Relaxed structures from a DFT study of MoH2Cp2 adsorbed on Mo(110) precovered with 10.3 CO per nm²

They can include metastable forms and reference structures, such as a clean host or a free molecule. Learned potentials proposed many of the starting structures, and made any amorphous part.

A slab (C18Mo100O18), relaxed in rev-vdW-DF2 with the first 50 atoms held:
136
Lattice="13.6343 0 0 -4.5448 12.8545 0 0 0 22.5" pbc="T T F"
Mo 0 0 6
Mo 2.727 0 6
Mo 5.454 0 6
Mo 8.181 0 6
Mo 10.907 0 6
Mo -0.909 2.571 6
Mo 1.818 2.571 6
Mo 4.545 2.571 6
Mo 7.272 2.571 6
Mo 9.998 2.571 6
Mo -1.818 5.142 6
Mo 0.909 5.142 6
Mo 3.636 5.142 6
Mo 6.363 5.142 6
Mo 9.089 5.142 6
Mo -2.727 7.713 6
Mo 0 7.713 6
Mo 2.727 7.713 6
Mo 5.454 7.713 6
Mo 8.181 7.713 6
Mo -3.636 10.284 6
Mo -0.909 10.284 6
Mo 1.818 10.284 6
Mo 4.545 10.284 6
Mo 7.272 10.284 6
Mo 0.909 1.286 8.226
Mo 3.636 1.286 8.226
Mo 6.363 1.286 8.226
Mo 9.089 1.286 8.226
Mo 11.816 1.286 8.226
Mo 0 3.856 8.226
Mo 2.727 3.856 8.226
Mo 5.454 3.856 8.226
Mo 8.181 3.856 8.226
Mo 10.907 3.856 8.226
Mo -0.909 6.427 8.226
Mo 1.818 6.427 8.226
Mo 4.545 6.427 8.226
Mo 7.272 6.427 8.226
Mo 9.999 6.427 8.226
Mo -1.818 8.998 8.226
Mo 0.909 8.998 8.226
Mo 3.636 8.998 8.226
Mo 6.363 8.998 8.226
Mo 9.089 8.998 8.226
Mo -2.727 11.569 8.226
Mo 0 11.569 8.226
Mo 2.727 11.569 8.226
Mo 5.454 11.569 8.226
Mo 8.181 11.569 8.226
Mo 8.169 0.005 10.415
Mo 10.885 0.003 10.436
Mo 10.009 2.573 10.435
Mo 12.711 2.587 10.448
Mo -1.81 5.141 10.432
Mo 0.93 5.173 10.43
Mo -0.006 7.723 10.428
Mo 5.431 7.697 10.435
Mo 1.824 10.276 10.437
Mo 4.568 10.306 10.442
Mo 7.283 10.312 10.419
Mo -1.799 12.833 10.448
Mo 13.629 0.007 10.476
Mo 1.814 2.551 10.47
Mo 4.556 2.562 10.462
Mo 7.277 2.559 10.451
Mo 3.659 5.135 10.456
Mo 6.392 5.135 10.463
Mo 9.106 5.127 10.454
Mo -2.718 7.699 10.45
Mo 2.717 7.731 10.458
Mo 8.176 7.707 10.501
Mo -0.899 10.275 10.46
Mo 10.006 10.253 10.463
Mo 0.91 12.846 10.453
Mo 9.119 1.244 12.649
Mo 0.904 1.286 12.578
Mo -0.891 6.414 12.633
Mo 1.777 6.422 12.605
Mo 4.552 6.427 12.587
Mo 7.28 6.414 12.611
Mo 9.085 8.984 12.603
Mo 2.746 11.54 12.644
Mo 5.404 11.552 12.613
Mo 8.139 11.566 12.585
Mo 3.637 1.277 12.687
Mo 6.384 1.257 12.695
Mo 11.778 1.254 12.661
Mo -0.047 3.792 12.697
Mo 8.197 3.823 12.682
Mo 2.7 3.88 12.689
Mo 5.468 3.858 12.688
Mo 10.902 3.871 12.698
Mo 10.012 6.405 12.696
Mo 3.58 8.924 12.708
Mo -1.816 8.976 12.688
Mo 0.901 8.982 12.713
Mo 6.343 9 12.728
Mo -2.744 11.548 12.677
Mo 0.018 11.546 12.698
C -0.928 2.662 14.098
C 6.83 10.331 14.204
C 1.702 4.589 14.316
C 5.866 7.818 14.313
C -3.728 12.224 14.312
C 2.72 1.891 14.395
C 4.568 4.523 14.386
C 9.108 7.046 14.39
C 2.782 8.074 14.374
C -2.726 9.482 14.429
C 7.409 4.356 14.478
C -0.736 12.086 14.509
C 5.708 1.726 14.558
C 10.313 4.271 14.604
C -1.226 6.574 14.65
C 0.204 9.321 14.596
C 8.854 1.393 14.679
C 2.444 11.627 14.67
O 12.222 1.781 14.824
O 6.974 10.826 15.275
O 1.388 4.857 15.413
O 5.717 7.395 15.399
O -4.091 12.496 15.391
O 2.367 2.009 15.503
O 4.335 4.788 15.5
O 8.763 7.292 15.479
O 2.596 7.649 15.455
O -3.074 9.598 15.538
O 7.223 4.579 15.606
O -0.938 12.204 15.649
O 5.529 1.855 15.699
O 10.172 4.374 15.749
O 0.028 9.387 15.74
O 8.775 1.45 15.828
O -1.346 6.63 15.795
O 2.334 11.649 15.819

A slab (C18Mo100O18), relaxed in rev-vdW-DF2 with the first 50 atoms held:
136
Lattice="13.6343 0 0 -4.5448 12.8545 0 0 0 22.5" pbc="T T F"
Mo 0 0 6
Mo 2.727 0 6
Mo 5.454 0 6
Mo 8.181 0 6
Mo 10.907 0 6
Mo -0.909 2.571 6
Mo 1.818 2.571 6
Mo 4.545 2.571 6
Mo 7.272 2.571 6
Mo 9.998 2.571 6
Mo -1.818 5.142 6
Mo 0.909 5.142 6
Mo 3.636 5.142 6
Mo 6.363 5.142 6
Mo 9.089 5.142 6
Mo -2.727 7.713 6
Mo 0 7.713 6
Mo 2.727 7.713 6
Mo 5.454 7.713 6
Mo 8.181 7.713 6
Mo -3.636 10.284 6
Mo -0.909 10.284 6
Mo 1.818 10.284 6
Mo 4.545 10.284 6
Mo 7.272 10.284 6
Mo 0.909 1.286 8.226
Mo 3.636 1.286 8.226
Mo 6.363 1.286 8.226
Mo 9.089 1.286 8.226
Mo 11.816 1.286 8.226
Mo 0 3.856 8.226
Mo 2.727 3.856 8.226
Mo 5.454 3.856 8.226
Mo 8.181 3.856 8.226
Mo 10.907 3.856 8.226
Mo -0.909 6.427 8.226
Mo 1.818 6.427 8.226
Mo 4.545 6.427 8.226
Mo 7.272 6.427 8.226
Mo 9.999 6.427 8.226
Mo -1.818 8.998 8.226
Mo 0.909 8.998 8.226
Mo 3.636 8.998 8.226
Mo 6.363 8.998 8.226
Mo 9.089 8.998 8.226
Mo -2.727 11.569 8.226
Mo 0 11.569 8.226
Mo 2.727 11.569 8.226
Mo 5.454 11.569 8.226
Mo 8.181 11.569 8.226
Mo 10.89 0.012 10.424
Mo 10.006 2.573 10.432
Mo 12.713 2.587 10.448
Mo -1.813 5.137 10.432
Mo 0.931 5.173 10.431
Mo -2.716 7.697 10.446
Mo -0.01 7.722 10.425
Mo 1.822 10.277 10.43
Mo 4.546 10.3 10.408
Mo 7.272 10.322 10.43
Mo 3.635 12.85 10.426
Mo 0.001 0.002 10.478
Mo 1.815 2.554 10.469
Mo 4.555 2.563 10.463
Mo 7.274 2.56 10.451
Mo 3.665 5.143 10.458
Mo 6.392 5.138 10.466
Mo 9.107 5.124 10.451
Mo 2.713 7.725 10.457
Mo 5.44 7.717 10.46
Mo 8.181 7.709 10.488
Mo -0.902 10.275 10.46
Mo 10.006 10.255 10.461
Mo -1.797 12.834 10.45
Mo 0.91 12.848 10.454
Mo 0.906 1.285 12.582
Mo 9.121 1.253 12.648
Mo -0.89 6.42 12.632
Mo 1.771 6.421 12.599
Mo 4.541 6.425 12.593
Mo 7.274 6.417 12.608
Mo 9.064 8.992 12.588
Mo 2.756 11.541 12.648
Mo 8.14 11.56 12.589
Mo 3.64 1.278 12.691
Mo 6.392 1.258 12.7
Mo 11.778 1.267 12.651
Mo -0.046 3.792 12.7
Mo 8.198 3.834 12.683
Mo 2.695 3.875 12.692
Mo 5.468 3.865 12.69
Mo 10.905 3.87 12.699
Mo 10.013 6.407 12.686
Mo 3.565 8.913 12.7
Mo -1.817 8.979 12.688
Mo 0.903 8.986 12.702
Mo 6.305 8.957 12.659
Mo -2.75 11.546 12.68
Mo 0.02 11.545 12.696
Mo 5.445 11.533 12.703
C -0.928 2.67 14.111
C 1.721 4.626 14.312
C -3.771 12.208 14.299
C 2.72 1.899 14.397
C 4.595 4.6 14.373
C 9.206 7.077 14.413
C 6.134 7.944 14.409
C 7.436 4.386 14.483
C 3.014 8.144 14.499
C -2.659 9.515 14.455
C 6.319 11.025 14.476
C -0.723 12.094 14.51
C 5.724 1.751 14.56
C 10.332 4.289 14.607
C 0.311 9.326 14.622
C 8.902 1.385 14.685
C -1.197 6.609 14.651
C 2.52 11.662 14.682
O 12.23 1.799 14.846
O 1.425 4.94 15.403
O -4.161 12.456 15.377
O 2.36 2.017 15.504
O 4.372 4.916 15.478
O 8.918 7.33 15.515
O 6.029 7.519 15.492
O 7.253 4.613 15.611
O 2.843 7.759 15.587
O -2.969 9.642 15.573
O 6.676 10.897 15.579
O 5.543 1.893 15.699
O -0.927 12.211 15.65
O 8.841 1.445 15.834
O 10.202 4.399 15.753
O -1.308 6.675 15.797
O 0.155 9.402 15.767
O 2.432 11.691 15.831

A slab (C18Mo100O18), relaxed in rev-vdW-DF2 with the first 50 atoms held:
136
Lattice="13.6343 0 0 -4.5448 12.8545 0 0 0 22.5" pbc="T T F"
Mo 0 0 6
Mo 2.727 0 6
Mo 5.454 0 6
Mo 8.181 0 6
Mo 10.907 0 6
Mo -0.909 2.571 6
Mo 1.818 2.571 6
Mo 4.545 2.571 6
Mo 7.272 2.571 6
Mo 9.998 2.571 6
Mo -1.818 5.142 6
Mo 0.909 5.142 6
Mo 3.636 5.142 6
Mo 6.363 5.142 6
Mo 9.089 5.142 6
Mo -2.727 7.713 6
Mo 0 7.713 6
Mo 2.727 7.713 6
Mo 5.454 7.713 6
Mo 8.181 7.713 6
Mo -3.636 10.284 6
Mo -0.909 10.284 6
Mo 1.818 10.284 6
Mo 4.545 10.284 6
Mo 7.272 10.284 6
Mo 0.909 1.286 8.226
Mo 3.636 1.286 8.226
Mo 6.363 1.286 8.226
Mo 9.089 1.286 8.226
Mo 11.816 1.286 8.226
Mo 0 3.856 8.226
Mo 2.727 3.856 8.226
Mo 5.454 3.856 8.226
Mo 8.181 3.856 8.226
Mo 10.907 3.856 8.226
Mo -0.909 6.427 8.226
Mo 1.818 6.427 8.226
Mo 4.545 6.427 8.226
Mo 7.272 6.427 8.226
Mo 9.999 6.427 8.226
Mo -1.818 8.998 8.226
Mo 0.909 8.998 8.226
Mo 3.636 8.998 8.226
Mo 6.363 8.998 8.226
Mo 9.089 8.998 8.226
Mo -2.727 11.569 8.226
Mo 0 11.569 8.226
Mo 2.727 11.569 8.226
Mo 5.454 11.569 8.226
Mo 8.181 11.569 8.226
Mo 8.155 0.01 10.441
Mo 4.551 2.569 10.439
Mo 7.272 2.565 10.444
Mo 9.993 2.573 10.444
Mo -1.809 5.15 10.446
Mo 9.111 5.128 10.438
Mo 0.924 5.167 10.417
Mo 3.653 5.151 10.448
Mo -2.716 7.7 10.448
Mo 5.426 7.697 10.447
Mo -0.93 10.284 10.431
Mo 7.287 10.311 10.41
Mo -1.813 12.835 10.424
Mo 0.903 12.853 10.432
Mo 0.015 0.014 10.468
Mo 10.895 0.009 10.458
Mo 1.811 2.567 10.47
Mo 12.705 2.577 10.452
Mo 6.39 5.133 10.455
Mo 0.008 7.735 10.46
Mo 2.735 7.728 10.455
Mo 8.169 7.705 10.5
Mo 1.808 10.279 10.475
Mo 4.574 10.309 10.464
Mo 9.999 10.25 10.459
Mo 0.924 1.268 12.589
Mo 11.795 1.256 12.629
Mo 1.8 6.404 12.636
Mo 4.584 6.413 12.592
Mo 7.294 6.403 12.603
Mo 0.888 9.022 12.592
Mo 9.092 8.976 12.604
Mo 5.412 11.547 12.591
Mo 8.164 11.548 12.591
Mo 3.658 1.286 12.655
Mo 6.354 1.299 12.684
Mo 9.083 1.286 12.681
Mo -0.041 3.802 12.677
Mo 2.689 3.82 12.679
Mo 8.164 3.828 12.688
Mo 5.445 3.871 12.691
Mo 10.884 3.855 12.691
Mo -0.91 6.391 12.683
Mo 9.998 6.397 12.695
Mo 3.547 8.923 12.718
Mo -2.724 11.593 12.693
Mo 0.001 11.587 12.661
Mo 2.708 11.557 12.693
Mo -1.813 9.007 12.765
Mo 6.371 9.001 12.761
C -0.797 2.603 14.083
C 2.783 7.749 14.133
C 7.049 10.317 14.137
C 5.98 7.786 14.345
C 4.555 4.536 14.4
C -0.729 8.443 14.404
C -2.923 9.71 14.361
C 3.598 10.933 14.411
C -3.214 12.502 14.44
C 9.844 0.73 14.485
C 1.867 3.681 14.541
C 7.386 4.172 14.539
C 9.198 6.949 14.476
C 6.974 1.016 14.607
C 10.272 4.106 14.62
C -0.63 5.663 14.57
C 0.547 11.317 14.615
C 3.994 1.379 14.679
O 12.51 1.792 14.929
O 2.253 6.935 14.879
O 7.458 10.98 15.055
O 5.858 7.35 15.428
O 1.144 0.026 15.526
O 4.333 4.843 15.506
O -0.304 8.386 15.493
O -3.328 9.776 15.461
O 3.941 10.75 15.514
O 10.096 0.474 15.588
O 8.876 7.169 15.573
O 1.648 3.582 15.675
O 7.192 4.327 15.675
O -0.555 5.442 15.704
O 7.134 0.93 15.752
O 4.085 1.442 15.827
O 10.14 4.145 15.77
O 0.727 11.194 15.751

A slab (C18Mo100O18), relaxed in rev-vdW-DF2 with the first 50 atoms held:
136
Lattice="13.6343 0 0 -4.5448 12.8545 0 0 0 22.5" pbc="T T F"
Mo 0 0 6
Mo 2.727 0 6
Mo 5.454 0 6
Mo 8.181 0 6
Mo 10.907 0 6
Mo -0.909 2.571 6
Mo 1.818 2.571 6
Mo 4.545 2.571 6
Mo 7.272 2.571 6
Mo 9.998 2.571 6
Mo -1.818 5.142 6
Mo 0.909 5.142 6
Mo 3.636 5.142 6
Mo 6.363 5.142 6
Mo 9.089 5.142 6
Mo -2.727 7.713 6
Mo 0 7.713 6
Mo 2.727 7.713 6
Mo 5.454 7.713 6
Mo 8.181 7.713 6
Mo -3.636 10.284 6
Mo -0.909 10.284 6
Mo 1.818 10.284 6
Mo 4.545 10.284 6
Mo 7.272 10.284 6
Mo 0.909 1.286 8.226
Mo 3.636 1.286 8.226
Mo 6.363 1.286 8.226
Mo 9.089 1.286 8.226
Mo 11.816 1.286 8.226
Mo 0 3.856 8.226
Mo 2.727 3.856 8.226
Mo 5.454 3.856 8.226
Mo 8.181 3.856 8.226
Mo 10.907 3.856 8.226
Mo -0.909 6.427 8.226
Mo 1.818 6.427 8.226
Mo 4.545 6.427 8.226
Mo 7.272 6.427 8.226
Mo 9.999 6.427 8.226
Mo -1.818 8.998 8.226
Mo 0.909 8.998 8.226
Mo 3.636 8.998 8.226
Mo 6.363 8.998 8.226
Mo 9.089 8.998 8.226
Mo -2.727 11.569 8.226
Mo 0 11.569 8.226
Mo 2.727 11.569 8.226
Mo 5.454 11.569 8.226
Mo 8.181 11.569 8.226
Mo 2.739 0.005 10.438
Mo 5.459 0 10.433
Mo 7.284 2.57 10.445
Mo 6.383 5.128 10.448
Mo 9.095 5.141 10.43
Mo -1.797 5.172 10.431
Mo 2.69 7.695 10.447
Mo 8.19 7.707 10.43
Mo 10.892 7.732 10.419
Mo -3.621 10.278 10.426
Mo -0.912 10.291 10.432
Mo 1.804 10.273 10.423
Mo 4.521 10.275 10.424
Mo 3.63 12.851 10.448
Mo 10.895 0.017 10.469
Mo 1.831 2.565 10.456
Mo 4.555 2.567 10.452
Mo 9.981 2.583 10.454
Mo 12.719 2.55 10.474
Mo 0.934 5.134 10.456
Mo 3.67 5.141 10.465
Mo -0.026 7.721 10.458
Mo 5.456 7.712 10.489
Mo 7.276 10.287 10.485
Mo -4.536 12.833 10.461
Mo 11.834 1.278 12.588
Mo -0.951 6.431 12.583
Mo 4.551 6.441 12.589
Mo 9.997 6.421 12.631
Mo 1.829 6.451 12.588
Mo 6.372 8.997 12.617
Mo 8.212 11.547 12.603
Mo 0.905 1.255 12.692
Mo 3.645 1.269 12.702
Mo 6.372 1.268 12.684
Mo 9.068 1.297 12.672
Mo 10.874 3.809 12.694
Mo -0.015 3.889 12.688
Mo 2.738 3.87 12.686
Mo 5.473 3.853 12.688
Mo 8.178 3.861 12.701
Mo 7.301 6.424 12.682
Mo -1.836 8.985 12.687
Mo 0.905 9 12.686
Mo 9.1 8.999 12.675
Mo 3.66 9.052 12.671
Mo -2.704 11.54 12.668
Mo -0.002 11.56 12.67
Mo 2.764 11.629 12.687
Mo 5.494 11.623 12.665
C 10.048 2.68 14.124
C -0.991 4.578 14.333
C -0.108 1.63 14.406
C 4.684 4.491 14.447
C 1.838 4.573 14.369
C 1.762 8.29 14.392
C 6.46 11.865 14.431
C 2.874 1.712 14.538
C 6.613 6.948 14.508
C 4.55 9.236 14.487
C 5.857 1.542 14.644
C 7.599 4.165 14.63
C -1.316 8.411 14.575
C 8.573 9.386 14.603
C 0.365 11.156 14.648
C 3.318 12.003 14.621
C 9.772 6.472 14.674
C -2.947 11.699 14.701
O 9.623 1.814 14.889
O -1.272 4.873 15.433
O -0.538 1.716 15.491
O 1.633 4.885 15.479
O 1.983 7.975 15.498
O 6.864 12.009 15.517
O 4.488 4.772 15.563
O 6.389 7.093 15.639
O 4.859 9.352 15.603
O 2.668 1.854 15.674
O -1.134 8.149 15.69
O 8.364 9.517 15.735
O 5.72 1.624 15.789
O 7.459 4.224 15.777
O 9.694 6.487 15.823
O 0.475 11.012 15.789
O -3.046 11.758 15.848
O 3.516 12.155 15.751

A slab (C28H12Mo101O18), relaxed in rev-vdW-DF2 with the first 50 atoms held:
159
Lattice="13.6343 0 0 -4.5448 12.8545 0 0 0 30" pbc="T T F"
Mo 0 0 6
Mo 2.727 0 6
Mo 5.454 0 6
Mo 8.181 0 6
Mo 10.907 0 6
Mo -0.909 2.571 6
Mo 1.818 2.571 6
Mo 4.545 2.571 6
Mo 7.272 2.571 6
Mo 9.998 2.571 6
Mo -1.818 5.142 6
Mo 0.909 5.142 6
Mo 3.636 5.142 6
Mo 6.363 5.142 6
Mo 9.089 5.142 6
Mo -2.727 7.713 6
Mo 0 7.713 6
Mo 2.727 7.713 6
Mo 5.454 7.713 6
Mo 8.181 7.713 6
Mo -3.636 10.284 6
Mo -0.909 10.284 6
Mo 1.818 10.284 6
Mo 4.545 10.284 6
Mo 7.272 10.284 6
Mo 0.909 1.286 8.226
Mo 3.636 1.286 8.226
Mo 6.363 1.286 8.226
Mo 9.089 1.286 8.226
Mo 11.816 1.286 8.226
Mo 0 3.856 8.226
Mo 2.727 3.856 8.226
Mo 5.454 3.856 8.226
Mo 8.181 3.856 8.226
Mo 10.907 3.856 8.226
Mo -0.909 6.427 8.226
Mo 1.818 6.427 8.226
Mo 4.545 6.427 8.226
Mo 7.272 6.427 8.226
Mo 9.999 6.427 8.226
Mo -1.818 8.998 8.226
Mo 0.909 8.998 8.226
Mo 3.636 8.998 8.226
Mo 6.363 8.998 8.226
Mo 9.089 8.998 8.226
Mo -2.727 11.569 8.226
Mo 0 11.569 8.226
Mo 2.727 11.569 8.226
Mo 5.454 11.569 8.226
Mo 8.181 11.569 8.226
Mo 8.155 0.011 10.414
Mo 4.554 2.569 10.41
Mo 7.268 2.578 10.396
Mo 6.404 5.141 10.437
Mo -1.791 5.157 10.404
Mo 0.931 5.151 10.414
Mo 3.67 5.152 10.424
Mo 2.747 7.717 10.427
Mo -3.631 10.28 10.45
Mo -0.929 10.284 10.448
Mo 7.284 10.274 10.434
Mo 0.002 0.022 10.467
Mo 2.715 0.004 10.45
Mo 10.905 0.016 10.492
Mo 1.811 2.562 10.464
Mo 9.981 2.568 10.466
Mo 12.699 2.574 10.472
Mo 9.098 5.149 10.49
Mo 0.014 7.733 10.467
Mo 5.467 7.695 10.479
Mo 8.172 7.708 10.459
Mo 10.896 7.701 10.462
Mo 1.805 10.254 10.451
Mo 4.56 10.309 10.454
Mo 0.89 12.825 10.462
Mo 0.863 1.267 12.615
Mo 6.348 1.263 12.642
Mo 9.035 1.334 12.613
Mo 5.443 3.767 12.607
Mo 10.876 3.931 12.642
Mo 1.867 6.343 12.638
Mo 4.567 6.349 12.588
Mo 0.913 8.999 12.606
Mo 5.404 11.508 12.592
Mo -0.033 11.558 12.594
Mo 3.601 1.207 12.681
Mo 11.73 1.253 12.701
Mo 2.698 3.746 12.669
Mo -0.066 3.754 12.681
Mo 8.182 3.826 12.72
Mo -0.816 6.422 12.686
Mo 9.98 6.455 12.66
Mo 3.586 8.89 12.665
Mo 6.346 8.96 12.687
Mo 9.066 8.959 12.677
Mo -2.777 11.566 12.698
Mo 2.724 11.575 12.732
Mo 8.142 11.57 12.683
Mo 7.258 6.36 12.79
Mo -1.81 9 12.769
H 11.364 5.56 13.584
C 9.863 2.958 14.202
H 7.736 5.001 14.231
C -0.713 2.814 14.349
C 0.186 5.701 14.329
C 2.904 5.683 14.282
C 1.442 10.897 14.261
C -3.793 12.321 14.331
C 3.453 0.045 14.367
O 10.188 1.658 14.357
C 2.216 2.787 14.396
C -0.743 8.247 14.364
C 5.444 9.546 14.406
C 3.787 12.045 14.408
C 7.153 12.083 14.367
C 6.264 6.884 14.479
C 2.835 8.471 14.499
C 8.283 9.281 14.514
C -2.574 9.809 14.488
C 6.088 0.859 14.618
C 4.967 3.565 14.568
H 10.293 7.119 14.767
Mo 9.175 4.503 15.327
H 11.849 4.929 15.34
O 3.172 5.591 15.421
O 1.146 10.704 15.385
O 2.032 2.503 15.517
O 12.718 2.486 15.464
O 0.428 5.493 15.462
O -0.398 8.182 15.487
O 5.241 9.747 15.539
O 4.045 12.274 15.524
O 6.846 12.268 15.479
O -3.965 12.615 15.455
O -1.159 12.598 15.498
H 7.017 2.554 15.613
O 5.866 6.985 15.578
O 2.571 8.326 15.62
O -2.72 9.995 15.633
O 4.775 3.455 15.707
C 10.279 6.518 15.704
O 8.067 9.389 15.657
O 5.972 0.656 15.753
C 11.223 5.475 16.029
C 7.644 3.124 16.268
H 9.398 1.755 16.576
H 6.471 5.019 16.582
C 8.914 2.71 16.766
C 7.363 4.429 16.769
C 10.092 7.283 16.913
H 9.425 8.135 17.01
C 11.604 5.66 17.393
C 9.407 3.756 17.588
C 8.456 4.817 17.581
H -1.306 5.035 17.916
C 10.932 6.771 17.912
H 10.334 3.725 18.148
H 8.542 5.757 18.114
H 11.014 7.155 18.927

A slab (C28H12Mo101O18), relaxed in rev-vdW-DF2 with the first 50 atoms held:
159
Lattice="13.6343 0 0 -4.5448 12.8545 0 0 0 30" pbc="T T F"
Mo 0 0 6
Mo 2.727 0 6
Mo 5.454 0 6
Mo 8.181 0 6
Mo 10.907 0 6
Mo -0.909 2.571 6
Mo 1.818 2.571 6
Mo 4.545 2.571 6
Mo 7.272 2.571 6
Mo 9.998 2.571 6
Mo -1.818 5.142 6
Mo 0.909 5.142 6
Mo 3.636 5.142 6
Mo 6.363 5.142 6
Mo 9.089 5.142 6
Mo -2.727 7.713 6
Mo 0 7.713 6
Mo 2.727 7.713 6
Mo 5.454 7.713 6
Mo 8.181 7.713 6
Mo -3.636 10.284 6
Mo -0.909 10.284 6
Mo 1.818 10.284 6
Mo 4.545 10.284 6
Mo 7.272 10.284 6
Mo 0.909 1.286 8.226
Mo 3.636 1.286 8.226
Mo 6.363 1.286 8.226
Mo 9.089 1.286 8.226
Mo 11.816 1.286 8.226
Mo 0 3.856 8.226
Mo 2.727 3.856 8.226
Mo 5.454 3.856 8.226
Mo 8.181 3.856 8.226
Mo 10.907 3.856 8.226
Mo -0.909 6.427 8.226
Mo 1.818 6.427 8.226
Mo 4.545 6.427 8.226
Mo 7.272 6.427 8.226
Mo 9.999 6.427 8.226
Mo -1.818 8.998 8.226
Mo 0.909 8.998 8.226
Mo 3.636 8.998 8.226
Mo 6.363 8.998 8.226
Mo 9.089 8.998 8.226
Mo -2.727 11.569 8.226
Mo 0 11.569 8.226
Mo 2.727 11.569 8.226
Mo 5.454 11.569 8.226
Mo 8.181 11.569 8.226
Mo 2.715 0.004 10.442
Mo 8.176 0.016 10.45
Mo 1.818 2.581 10.433
Mo 4.542 2.571 10.445
Mo 7.261 2.562 10.435
Mo 3.641 5.147 10.419
Mo 9.1 5.141 10.443
Mo -1.808 5.163 10.405
Mo 0.92 5.155 10.403
Mo -0.004 7.725 10.446
Mo 5.458 7.713 10.408
Mo 1.796 10.297 10.436
Mo -4.541 12.843 10.425
Mo 10.914 0 10.474
Mo 9.973 2.576 10.45
Mo 12.71 2.562 10.46
Mo 6.38 5.157 10.456
Mo 2.741 7.734 10.452
Mo 8.179 7.704 10.478
Mo 10.897 7.719 10.456
Mo -0.927 10.284 10.451
Mo 4.539 10.296 10.478
Mo 7.274 10.28 10.497
Mo 9.982 10.279 10.463
Mo 0.895 12.852 10.453
Mo 11.835 1.216 12.579
Mo 9.094 1.281 12.642
Mo 4.556 6.398 12.641
Mo 7.253 6.426 12.605
Mo 3.658 8.973 12.554
Mo 6.354 8.957 12.634
Mo 0.858 1.246 12.671
Mo 3.603 1.27 12.678
Mo 6.375 1.298 12.695
Mo -0.059 3.799 12.651
Mo 2.683 3.811 12.657
Mo 5.425 3.82 12.669
Mo 10.865 3.816 12.654
Mo 8.181 3.931 12.668
Mo -0.897 6.386 12.659
Mo 1.841 6.404 12.665
Mo 10.009 6.42 12.685
Mo -1.818 9 12.695
Mo 0.913 8.995 12.671
Mo 5.473 11.544 12.67
Mo -2.763 11.564 12.667
Mo -0.013 11.576 12.679
Mo 2.732 11.573 12.677
Mo 8.135 11.562 12.717
Mo 9.065 8.975 12.782
C 10.329 2.538 14.065
H 5.703 10.266 14.062
H 8.779 10.355 14.193
C 5.456 5.752 14.342
C 1.901 8.409 14.339
C 7.231 0.681 14.431
C -0.002 5.729 14.378
C 10.808 5.701 14.417
C 2.767 5.822 14.388
C -0.929 8.389 14.424
C 0.755 10.944 14.45
C 3.53 10.917 14.385
C 1.376 0.631 14.517
C 4.254 0.597 14.485
C -0.304 2.918 14.466
C 5.844 3.03 14.503
C 9.884 8.29 14.514
C -2.152 10.921 14.487
C 2.905 3.106 14.554
C 8.248 4.462 14.639
O 9.992 1.711 14.898
H 5.132 8.241 14.923
H 7.704 7.506 15.079
Mo 7.167 10.251 15.121
H 12.532 0.351 15.194
O 11.021 5.47 15.543
O 0.18 5.583 15.523
O 5.694 5.646 15.485
O 2.943 5.734 15.541
O 2.247 8.332 15.456
O 3.733 10.673 15.513
O 4.396 0.479 15.635
O 7.481 0.563 15.567
O -0.493 2.666 15.59
O -0.719 8.252 15.564
O -2.015 10.774 15.638
O 0.906 10.801 15.597
O 1.496 0.536 15.673
O 5.91 2.89 15.656
O 2.926 2.951 15.702
O 10.12 8.161 15.655
O 8.304 4.656 15.778
C 5.794 8.455 15.77
C 7.674 12.381 15.824
C 7.154 8.017 15.869
H 5.434 12.616 15.923
C 6.333 12.096 16.229
H -4.007 11.449 16.462
C 8.546 11.488 16.527
C 5.25 8.413 17.108
C 7.405 7.735 17.25
C 6.391 11.08 17.221
H 4.225 8.69 17.356
C 7.748 10.698 17.394
H 8.365 7.398 17.641
H 5.534 10.703 17.768
C 6.227 7.944 17.986
H 8.13 9.963 18.092
H 6.114 7.817 19.061
